DFT results

compound; space group; system; method; average volume per atom [Å³ per atom]
C2 Nb1 Ti1; P4/mmm; -; PET-OMat-S (machine-learned potential); 10.9
As1 Cl1 Li2; P-6m2; at 6 GPa; PET-OMAD-S (machine-learned potential); 15.6
ordered LiCl0.5Br0.5; Amm2; -; DFT (PBE); 20.8
Hf2NbCN2; Imm2; -; PET-OMat-S (machine-learned potential); 11.7